Compound, Case, Theory, Remark, Vacuum-level difference ΔE_vac between the two sides (absolute value) [eV]
"m-Hf0.5Zr0.5O2 (011) slab in vacuum (P21/c, 8 cation layers)", "alternating Hf and Zr planes, 3 HF adsorbed per 38 Å² cell on each surface", PBEsol on r²SCAN+rVV10 geometries, not checked against measurements; sensitive to the arrangement of H, 0.06